{"compound": "FeMn2Pd2Ni3", "space_group": "P2/m, monoclinic", "method": "DFT-r2SCAN", "remark": "not the ground state", "magnetic moment per atom [μ_B/atom]": 1.7}
{"compound": "Fe2O3(10-11)", "space_group": "R-3c, rhombohedral", "system": "5.8 Å film", "method": "DFT-r2SCAN", "magnetic moment per atom [μ_B/atom]": 1.3}
{"compound": "Co3Cu", "space_group": "R-3m, rhombohedral", "method": "AM05", "magnetic moment per atom [μ_B/atom]": 1.2}
{"compound": "Fe4P2O11", "space_group": "P-1, triclinic", "method": "TM", "remark": "not the ground state", "magnetic moment per atom [μ_B/atom]": 1.1}
{"compound": "Mn2GaGe(110)", "space_group": "I4mm, tetragonal", "system": "7.7 Å film", "method": "HSE03", "magnetic moment per atom [μ_B/atom]": 1.9}
{"compound": "MnFe2ZnN", "space_group": "P4/mmm, tetragonal", "method": "HSEsol", "magnetic moment per atom [μ_B/atom]": 1.7}
{"compound": "InCrO3(001)", "space_group": "Pnma, orthorhombic", "system": "7.7 Å film", "method": "DFT-r2SCAN", "remark": "not the ground state", "magnetic moment per atom [μ_B/atom]": 0.6}
{"compound": "GdCoPb3", "space_group": "Fmm2, orthorhombic", "method": "DFT-PBEsol", "magnetic moment per atom [μ_B/atom]": 1.4}